compound & symmetry & case & theory & remark & result \\
\hline
Hf2ZrTe3S2Se & Cm & - & rVV10 & - & volume 28 Å³/atom \\
SrIr3B2 & P6/mmm & - & r2SCAN & - & formation energy -0.6 eV/atom \\
KLi2SbSe4 & I-42m & - & LDA & doubtful & mean electronic relative permittivity 5.559; long-wavelength refractive index (mean over directions) 2.358 \\
Mg4S2SeTe & Amm2 & - & r2SCAN & without LO-TO splitting & highest zone-center phonon 335 cm-1 \\
CaN2Cl2 & C2/m & - & evGW@r2SCAN & - & theoretical band gap 11.1 eV \\
AgTlSSe & I212121 & - & PET-OMat-S (machine-learned potential) & - & shear modulus (Hill average) 13.09 GPa; Young's modulus (Hill average) 35.65 GPa; Poisson's ratio (Hill average) 0.362; longitudinal speed of sound in a polycrystal 3.118 km/s; transverse speed of sound in a polycrystal 1.451 km/s; elastic Debye temperature 159.7 K \\
W2IrRh & Cmmm & - & PBEsol & - & formation energy -0.2 eV/atom \\
InGa3P4 & P3m1 & biaxially strained by -2.4% in the (10-10) plane & r2SCAN0 & - & theoretical band gap 2.3 eV \\